First-principles data

* Ti₄CO₂N [No. 123], 1/1 SL: GGA-PBEsol E_form -2.03 eV/atom
* FrCsPtH₂ (francium cesium platinum hydride) [No. 107], 3/3 SL: HSE06 cell volume per atom 27.7 A^3/atom
* TaVCo₂Ni₂Si₆ [No. 6], 2/2 SL: GGA-PBEsol mean density of states in a window of roughly ±0.4 eV centred on EF 0.303 states/eV per atom
* Mg₄ZnHgAs₄ (magnesium zinc mercury arsenide) [No. 156], 1/1 SL: HSE06 computed band gap 0.63 eV